First-principles data

At the r2SCAN level, Al2GaLu2N5 [I-4m2, No. 119] shows a lowest q = 0 optical phonon frequency ν_opt (minus sign if imaginary) of 62.43 cm⁻¹, a mean electronic dielectric constant ε∞ of 5.562, a zero-frequency electronic refractive index (directional average) of 2.358 and a refractive index difference ne − no of 0.027. According to HSE06, PdKCsGe2 [P-6m2, No. 187] (-1% (10-10) biaxial strain) has a lowest q = 0 optical phonon frequency ν_opt (minus sign if imaginary) of 19.11 cm⁻¹. At the EAM (force field) level, TiFeNiAl [F-43m] (+4.5% biaxial strain in the (001) plane, other dimensions held) shows a lowest q = 0 optical phonon frequency ν_opt (minus sign if imaginary) of 147.7 cm⁻¹. At the r2SCAN+D3(BJ) level, In3Te4 [R-3m, No. 166] (-0.75% [1-100] uniaxial strain) shows a lowest q = 0 optical phonon frequency ν_opt (minus sign if imaginary) of 16.78 cm⁻¹. At the r2SCAN level, Mg2ZnCdTe4 [Pm] (+2.4% biaxial strain in the (001) plane, other dimensions held) shows a lowest q = 0 optical phonon frequency ν_opt (minus sign if imaginary) of 37.88 cm⁻¹, a mean electronic dielectric constant ε∞ of 6.141 and a zero-frequency electronic refractive index (directional average) of 2.478. At the PBEsol level, WAg3O3F3 [R3, No. 146] shows a lowest q = 0 optical phonon frequency ν_opt (minus sign if imaginary) of 40.51 cm⁻¹, a mean electronic dielectric constant ε∞ of 4.614 and a zero-frequency electronic refractive index (directional average) of 2.148. At the GAM level, double perovskite TaAlSr2O6 shows a lowest q = 0 optical phonon frequency ν_opt (minus sign if imaginary) of 37.35 cm⁻¹. According to HSE06, Pt6TiIn [P4/mmm, No. 123] has a lowest q = 0 optical phonon frequency ν_opt (minus sign if imaginary) of 79.67 cm⁻¹. At the r2SCAN level, ZnNa2Cl4 [Cmmm, No. 65] shows a lowest q = 0 optical phonon frequency ν_opt (minus sign if imaginary) of 73.79 cm⁻¹, a mean electronic dielectric constant ε∞ of 2.598 and a zero-frequency electronic refractive index (directional average) of 1.612. At the HISS level, Mg2CdS2Se [R3m, No. 160] shows a lowest q = 0 optical phonon frequency ν_opt (minus sign if imaginary) of 49.73 cm⁻¹. According to HISS, Pt2RhSc [P4/mmm, No. 123] (-1% [100] uniaxial strain) has a lowest q = 0 optical phonon frequency ν_opt (minus sign if imaginary) of 126.0 cm⁻¹. According to r2SCAN, RuGe2 [C2/m, No. 12] (+1% [100] uniaxial strain) has a lowest q = 0 optical phonon frequency ν_opt (minus sign if imaginary) of 122.8 cm⁻¹. According to PBEsol, CuNi4Sc [F-43m, No. 216] (pressurized to 6 GPa) has a lowest q = 0 optical phonon frequency ν_opt (minus sign if imaginary) of 117.1 cm⁻¹. At the BLYP level, ordered Ba0.5Sr0.5F [R-3m, No. 166] (+1.5% (0001) biaxial strain) shows a lowest q = 0 optical phonon frequency ν_opt (minus sign if imaginary) of 64.16 cm⁻¹. According to PBEsol, Al2AgO3Cl [Cm, No. 8] has a lowest q = 0 optical phonon frequency ν_opt (minus sign if imaginary) of 24.28 cm⁻¹. According to PBEsol, PbCdCu2S4 [I-42m, No. 121] has a lowest q = 0 optical phonon frequency ν_opt (minus sign if imaginary) of 62.07 cm⁻¹. According to PBEsol, Al2Cu2Zn2ZrHf [P-4m2, No. 115] has a lowest q = 0 optical phonon frequency ν_opt (minus sign if imaginary) of 50.33 cm⁻¹. According to HSE06, CdZn2Ti3 [Cmmm, No. 65] has a lowest q = 0 optical phonon frequency ν_opt (minus sign if imaginary) of 130.8 cm⁻¹. When unstrained Hf (P63/mmc) is measured, the electron–phonon coupling constant is 0.34 (empirical, from tunnelling, Tc and specific heat). At the r2SCAN level, hcp Hf [P6_3/mmc, No. 194] (-1% (10-10) biaxial strain) shows a lowest q = 0 optical phonon frequency ν_opt (minus sign if imaginary) of 87.54 cm⁻¹, an electron-phonon mass enhancement parameter λ of 0.394 and a mean free path of electrons at room temperature of 5.455 nm. At the PET-OMAD-S (machine-learned potential) level, B19 MoRh [Pmma] (-1.2% uniaxial strain along [010]) shows a lowest q = 0 optical phonon frequency ν_opt (minus sign if imaginary) of 118.5 cm⁻¹. According to HSE06, AuPtCaSr [F-43m, No. 216] has a lowest q = 0 optical phonon frequency ν_opt (minus sign if imaginary) of 44.98 cm⁻¹. According to HSE06, Pd2Ni3Co [P2/m, No. 10] (remark: doubtful) has a lowest q = 0 optical phonon frequency ν_opt (minus sign if imaginary) of 74.83 cm⁻¹. At the r2SCAN level, Cd3PbTe4 [Pmm2] shows a lowest q = 0 optical phonon frequency ν_opt (minus sign if imaginary) of 16.79 cm⁻¹. According to PBEsol, ordered HgSe0.5Te0.5 [P3m1, No. 156] has a lowest q = 0 optical phonon frequency ν_opt (minus sign if imaginary) of 15.27 cm⁻¹, a Tr(κL)/3 at room temperature of 0.638 W m-1 K-1, a phonon thermal conductivity perpendicular to the c-axis at room temperature of 0.614 W m-1 K-1 and an isotropic average of the lattice thermal conductivity tensor at room temperature in the absence of isotopic disorder of 0.639 W m-1 K-1. At the r2SCAN level, Ba2LaNbO6 [R-3] (+0.8% biaxial strain in the (0001) plane) shows a lowest q = 0 optical phonon frequency ν_opt (minus sign if imaginary) of 51.00 cm⁻¹, a mean electronic dielectric constant ε∞ of 4.486, a zero-frequency electronic refractive index (directional average) of 2.118 and a refractive index difference ne − no of -0.026. According to SevenNet-l3i5 (machine-learned potential), ZrKPO5 [C2/c, No. 15] has a lowest q = 0 optical phonon frequency ν_opt (minus sign if imaginary) of 51.63 cm⁻¹. According to CHGNet 0.3.0 (machine-learned potential), NiGaF6 [R-3] has a lowest q = 0 optical phonon frequency ν_opt (minus sign if imaginary) of 114.8 cm⁻¹. According to MACE-MPA-0 (machine-learned potential), TiAs [P-6m2, No. 187] (-1% (0001) biaxial strain) has a lowest q = 0 optical phonon frequency ν_opt (minus sign if imaginary) of 200.9 cm⁻¹. According to r2SCAN, In2GaN2As [P3m1] (+1.5% shear strain between [1-100] and [11-20]) has a lowest q = 0 optical phonon frequency ν_opt (minus sign if imaginary) of 58.73 cm⁻¹. At the PET-MAD-S 1.6 (machine-learned potential) level, ScSeF [P6_3/mmc, No. 194] shows a lowest q = 0 optical phonon frequency ν_opt (minus sign if imaginary) of 93.27 cm⁻¹. At the PBEsol level, IrFe3 [Pm-3n, No. 223] shows a lowest q = 0 optical phonon frequency ν_opt (minus sign if imaginary) of 102.2 cm⁻¹. At the r2SCAN level, CdLiCsO2 [C2/m, No. 12] shows a lowest q = 0 optical phonon frequency ν_opt (minus sign if imaginary) of 42.34 cm⁻¹, a mean electronic dielectric constant ε∞ of 3.766 and a zero-frequency electronic refractive index (directional average) of 1.941.